DFT results

ordered Cd0.75Hg0.25S (space group Amm2), -0.75% (010) biaxial strain by mBJ => calculated minimum vertical band gap 2.058 eV
Zr27O49 (space group P3m1) by HSE06 => calculated minimum vertical band gap 0.666 eV
PoSe2 (space group R-3m) by SCAN => calculated minimum vertical band gap 0.422 eV
Al4Ga4P5As3 (space group Pmm2), under an applied pressure of 8 GPa by BLYP => calculated minimum vertical band gap 1.670 eV
Al5GaInP7 (space group R3m), (0001) in-plane biaxial strain of +2%, no out-of-plane cell relaxation by r2SCAN => calculated minimum vertical band gap 1.714 eV
Sr2PI (space group R-3m), in the Sr2AsI lattice by mBJ => calculated minimum vertical band gap 2.531 eV
C18H14O2Se2 (space group P-1), on the lattice of C18H14O2S2 by r2SCAN+rVV10 => calculated minimum vertical band gap 1.045 eV
Au3Cd2AsO6 (space group C2/m) by HSE06 => calculated minimum vertical band gap 0.924 eV
Al2Te3 (space group Imm2) by CAM-B3LYP => calculated minimum vertical band gap 4.361 eV; vs expt.: Al2Te3 (wurtzite, P63mc): optical gap 2.2 eV (300 K)
Hg2Mg2SSe3 (space group P3m1) by HSE12 => calculated minimum vertical band gap 1.271 eV
Cu2SiS2Te (space group Imm2), on the lattice of Cu2GeS2Te by HSE06 => calculated minimum vertical band gap 1.810 eV
ZnTe (space group P6_422), -3% (10-10) biaxial strain by r2SCANh => calculated minimum vertical band gap 1.367 eV; vs expt.: unstrained ZnTe (F-43m): band gap 2.26 eV (bulk)
C16H4F6N2S2 (space group P-1) by r2SCAN+D3(BJ) => calculated minimum vertical band gap 2.438 eV
C10H22 (space group P-1) by mBJ => calculated minimum vertical band gap 9.488 eV
LaSH (space group P-6m2), under an applied pressure of 3 GPa by DD-r2SCANH => calculated minimum vertical band gap 3.632 eV
CO2 (space group P4_2/mnm), under an applied pressure of 6 GPa by evGW0@r2SCAN (remark: doubtful: the step to a band edge, which was taken from another method's bands, may not hold here) => calculated minimum vertical band gap 11.76 eV